Simulation summary

At the harmonic transition-state theory on rev-vdW-DF2 level, the surface reaction MoO(OH)Br2_ads → MoOBr2_ads + OH_ads over Mo(321) (remark: this method missed its lab check on barriers; further bonds break past the saddle) shows a decadic logarithm of the forward rate coefficient in s⁻¹ at 200 °C of 10.3, a decadic logarithm of the forward rate coefficient in s⁻¹ at 300 °C of 10.8 and a decadic logarithm of the forward rate coefficient in s⁻¹ at 400 °C of 11.1.
At the harmonic transition-state theory on optB88-vdW//rev-vdW-DF2 level, the reaction C2* → 2 C* on Ru(10-11) (remark: the same calculation in rev-vdW-DF2 missed its lab check on barriers) shows a decadic logarithm of the forward rate coefficient in s⁻¹ at 200 °C of 6.3, a decadic logarithm of the forward rate coefficient in s⁻¹ at 300 °C of 7.5, a decadic logarithm of the forward rate coefficient in s⁻¹ at 400 °C of 8.3 and a log₁₀(k_−1/s⁻¹), reverse step, per site with θ = 1 for each reacting adsorbate, T = 300 °C of -5.4.